DFT results

DFT-PBE run on B19′ TiNi finished: shortest Ni nearest-neighbour distance = 2.544 Å, longest Ni–neighbour distance in the first coordination sphere = 2.927 Å
DFT-PBE run on Ni3PdSi4 in Pm finished: shortest Ni nearest-neighbour distance = 2.259 Å, longest Ni–neighbour distance in the first coordination sphere = 2.786 Å
DFT-r2SCAN run on PtNi3GeSi3 in Pm finished: shortest Ni nearest-neighbour distance = 2.237 Å, longest Ni–neighbour distance in the first coordination sphere = 2.856 Å
DFT-PBEsol run on Ni5Pt2IrSi8 in Pm finished: shortest Ni nearest-neighbour distance = 2.247 Å, longest Ni–neighbour distance in the first coordination sphere = 2.778 Å
DFT-PBEsol run on Ni2PtFe2 in Cm finished: shortest Ni nearest-neighbour distance = 2.444 Å, longest Ni–neighbour distance in the first coordination sphere = 2.630 Å
DFT-PBE run on In2Ni3Sb2 in Cm finished: shortest Ni nearest-neighbour distance = 2.515 Å, longest Ni–neighbour distance in the first coordination sphere = 2.949 Å
DFT-PBEsol run on NiPtGe2 in P2_1/c finished: shortest Ni nearest-neighbour distance = 2.355 Å, longest Ni–neighbour distance in the first coordination sphere = 2.868 Å
DFT-PBE run on NiCoGeSi in P2_1 finished: shortest Ni nearest-neighbour distance = 2.360 Å, longest Ni–neighbour distance in the first coordination sphere = 2.898 Å
DFT-PBE run on Sn3Hg3Ni4 in P2/m finished: shortest Ni nearest-neighbour distance = 2.650 Å, longest Ni–neighbour distance in the first coordination sphere = 2.986 Å
DFT-PBE run on Co2Pt2PdNi in C2/m finished: shortest Ni nearest-neighbour distance = 2.647 Å, longest Ni–neighbour distance in the first coordination sphere = 2.714 Å